Computed values

We ran r2SCAN meta-GGA on BaPd2Si2 [C2/m] and found that its number of 5p electrons per barium atom in filled states is 6.0, its occupied Ba 5p band center relative to the Fermi level is -13.89 eV, its number of 4d electrons per palladium atom in filled states is 9.3, its occupied Pd 4d band center relative to the Fermi level is -3.95 eV, its number of 3p electrons per silicon atom in filled states is 3.1 and its occupied Si 3p band center relative to the Fermi level is -3.07 eV.

When Ba1 Ga1 Si1 [P6_3/mmc] is calculated with r2SCAN meta-GGA, the number of 5p electrons per barium atom in filled states is 6.0, the occupied Ba 5p band center relative to the Fermi level is -13.78 eV, the number of 4s electrons per gallium atom in filled states is 1.1, the occupied Ga 4s band center relative to the Fermi level is -7.30 eV, the number of 4p electrons per gallium atom in filled states is 2.7 and the occupied Ga 4p band center relative to the Fermi level is -3.12 eV.